With ωB97M-V//ωB97X-D3(BJ), we obtain for gaseous TiI2 (name: titanium diiodide) (remark: not checked against measurements) an adiabatic ionization energy of 8.05 eV.